DFT results

When MnHCO3 (space group P21/c) is calculated with r2SCAN+U+rVV10, the hull distance is 72 meV per atom and the calculated density is 3.16 g cm⁻³. When Zr4Co7Si6 (space group Im-3m) is calculated with DFT (r2SCAN), the ΔEf is -0.71 eV atom⁻¹. When the 119Sn Mössbauer spectrum of Cs3Ce2SnS6 (space group C2/m) is calculated with r2SCAN+rVV10, the δ(Sn) relative to CaSnO3 or SnO2 is 3.96 mm/s, the quadrupole splitting (QS) at the Sn site is 0.05 mm/s, the Vzz at the Sn nucleus is -0.63 ×10²¹ V/m² and the quadrupole asymmetry parameter for tin is 0.24. We ran r2SCAN+U shifted to the HSE06 gap on Mn2O3(OH) (space group Pmc2_1) and found that its photon energy at which the direct absorption coefficient reaches 1 μm⁻¹ is 3.23 eV, its calculated absorption onset energy minus bandgap is 0.24 eV, its photon energy at which the direct absorption coefficient reaches 10 μm⁻¹ is 3.75 eV, its α_direct at λ = 589 nm is 0.00 per μm and its ideal PCE at 0.5 μm absorber thickness (direct transitions only) is 2.4 %.